Computed values

At the DFT-PBE level, a two-dimensional crystal of InAgI2 (uniaxial strain ε_xx = -1.6%, x ∥ shortest lattice vector) shows an in-plane transverse strain of 0.130 %.
According to PET-OMAD-S (machine-learned potential), In4PAs3 (R3m) has a formation energy of -0.19 eV/atom.
According to rev-vdW-DF2, monoclinic Sn2Cu3Ni3 (#6) (+2% uniaxial deformation along [100], cell otherwise fixed) has a computed band gap E_g of 0.00 eV.
According to PET-OMat-S (machine-learned potential), orthorhombic NiPtCo2 (#47) has a lowest optical-branch frequency at the BZ center (negative for an imaginary mode) of 113.1 1/cm.
According to DFT (LDA), ScIn2Al2N5 (C2/m) has a volume of 10.5 Å3/atom.
At the DFT-PBEsol level, BaSr2Ru3O9 (P4/mmm) (+1% biaxial strain in the (100) plane) (remark: doubtful) shows a net magnetic moment μ of 0.00 μB per atom.
Experiment gives Co2Ta (Fd-3m) a = 6.761 Å (C15, 298 K). Experiment gives Co2Ta (α, MgZn2 type, P63/mmc) a density of 12.73 g/cm³ (X-ray density, X-ray diffraction). At the DFT-PBEsol level, cubic Co2Ta (#227) shows a D_calc of 13.54 g/cm3, a mean distance to the closest neighbouring atom of 2.484 angstrom, a cell parameter a of 6.643 angstrom and a mean distance between the tantalum site and the 16 closest atoms of 2.785 angstrom.
Experimentally, unstrained Ge0.8Si0.2 (alloy, Fd-3m) has a band gap of 0.86 eV (single crystal). According to DFT-PBEsol, orthorhombic ordered Ge0.8Si0.2 (#74) (+3% biaxial (001) strain at constant perpendicular cell length) has a computed band gap E_g of 0.00 eV.